Simulation summary

RbNiPu<sub>2</sub>Se<sub>4</sub> in Cmcm was studied in r²SCAN+rVV10, where its Rb 4p orbital occupancy per atom equals 6.0, its Rb 4p-band center vs. E<sub>F</sub> (occupied states) equals -11.47 eV, its Ni 3d orbital occupancy per atom equals 8.8, its Ni 3d-band center vs. E<sub>F</sub> (occupied states) equals -1.87 eV, its Pu 6d orbital occupancy per atom equals 2.1 and its Pu 5f orbital occupancy per atom equals 5.4.
La2PdAu in Amm2 was studied in r²SCAN, where its La 5d orbital occupancy per atom equals 2.1, its La 5d-band center vs. E<sub>F</sub> (occupied states) equals -2.11 eV, its La 4f orbital occupancy per atom equals 0.2, its La 4f-band center vs. E<sub>F</sub> (occupied states) equals -2.17 eV, its Pd 4d orbital occupancy per atom equals 9.2 and its Pd 4d-band center vs. E<sub>F</sub> (occupied states) equals -3.17 eV.
Within r²SCAN, BaIn<sub>2</sub>Sn<sub>6</sub> in Immm is found to have a Ba 5p orbital occupancy per atom of 6.0, a Ba 5p-band center vs. E<sub>F</sub> (occupied states) of -14.56 eV, an In 5s orbital occupancy per atom of 1.5, an In 5s-band center vs. E<sub>F</sub> (occupied states) of -4.37 eV, an In 5p orbital occupancy per atom of 1.6 and an In 5p-band center vs. E<sub>F</sub> (occupied states) of -3.98 eV.
Within r²SCAN+U, CaMoSbO<sub>6</sub> in C2/c is found to have an O 2p orbital occupancy per atom of 5.0 and a centre of gravity of the occupied O 2p states with respect to the top of the valence band of -3.45 eV.